With SevenNet-l3i5 (machine-learned potential), we obtain for trigonal LaInCN2O2 (No. 156) (remark: doubtful: the cell is unstable against strain in DFT) a second-order elastic constant C11 of 107.2 GPa, a second-order elastic constant C12 of 124.8 GPa, a second-order elastic constant C13 of 84.99 GPa, a second-order elastic constant C33 of 170.4 GPa and a second-order elastic constant C44 of 18.27 GPa.